Calculated properties

At the revPBE level, wurtzite InN [P63mc] (+1% biaxial strain in the (10-10) plane) shows a calculated band-gap energy of 0.0 eV. Measurements on unstrained InN (P63mc) find a band gap of 0.7 eV (approximate).
According to HSE06@PBE, CdGePbS4 [I-4] (+2.4% biaxial strain in the (001) plane, other dimensions held) has a calculated band-gap energy of 2.9 eV.
At the DFT (PBE) level, Cu2CdSiTe4 [I-42m] shows a calculated band-gap energy of 0.3 eV.
At the B3LYP level, rock-salt BaS [Fm-3m] shows a calculated band-gap energy of 3.6 eV. When BaS (Fm-3m) is measured, the band gap is 3.8 eV (rock salt, indirect).
According to BLYP, GaIn2N5Sc2 [R3m] (+1.5% biaxial strain in the (0001) plane, other dimensions held) has a calculated band-gap energy of 1.0 eV.
According to optB86b-vdW+U, LaBiAl2O6 [I-42m] (at 1.5 GPa) has a calculated band-gap energy of 2.5 eV.
At the r2SCAN meta-GGA level, CoIrNi2Si8 [R-3m] (+2% uniaxial strain along [0001]) shows a calculated band-gap energy of 0.0 eV.
According to HSE06@PBE, CaAl2HfO6 [P4/mmm] (on the lattice of SrAl2HfO6) has a calculated band-gap energy of 3.9 eV.